Computed values

formula & system & method & bond length from V to the ligand's phosphoryl O [Å] & shortest bond length from V to oxo [Å] & longest bond length from V to oxo [Å] & minimum V–O(H2O) bond distance [Å] & longest V–OH2 bond length [Å] \\
\hline
[VO2(H3PO4)(H2O)3]⁺ cation in water & distorted octahedral, singlet, ligand bound by 1 phosphoryl O, protonated at phosphoryl O ×3; ligand, in any protonation state: phosphate & B3LYP-D4/C-PCM with no outer waters & 1.974 & 1.596 & 1.616 & 2.065 & 2.461 \\